Simulation summary

With DFT (r2SCAN), we obtain for Nb4RuMo3 (P4/mmm) a V/N of 16.5 Å^3/atom.
With DFT (r2SCAN), we obtain for ScAlN2 (R3m) (at 8 GPa) a V/N of 11.9 Å^3/atom.